When Cs3SbO [P-4m2] is calculated with r2SCAN meta-GGA, the E$_{form}$ is -1.0 eV per atom.
We ran r2SCAN meta-GGA on Li$_{3}$Pr$_{2}$B$_{3}$O$_{9}$ [#14] (remark: 4f moments left out) and found that its net magnetic moment μ is 0.0 Bohr magnetons per atom.
When Ga$_{3}$SbCl$_{6}$ [#4] is calculated with r2SCAN+rVV10, the E$_{form}$ is -1.1 eV per atom.
We ran HSE06 hybrid DFT on Sn$_{15}$Ti$_{8}$TeO$_{48}$ [#35] and found that its theoretical electronic band gap is 2.4 eV.
Measurements on Ni2O3 (phase not stated) find a density of 4.83 g/cm³. We ran r2SCAN meta-GGA on Ni2O3 [R-3c] and found that its mass density is 6.17 g cm⁻³, its cohesive energy per atom is 4.63 eV per atom and its total density of states (TDOS) at E$_{F}$ is 0.32 per eV per atom.
When Ca2AlNbO6 [P21/c] is calculated with r2SCAN meta-GGA, the mass density is 4.44 g cm⁻³, the energy above the convex hull of competing phases is -26 meV per atom and the cohesive energy per atom is 6.41 eV per atom.
We ran r2SCAN meta-GGA on LuLi$_{2}$SiN$_{3}$ [#12] and found that its theoretical direct gap E$_{g}$^dir is 3.05 eV.
When chalcopyrite silver aluminium selenide(102) [#122] is calculated with r2SCAN meta-GGA, the surface energy γ is 0.5 J m-2.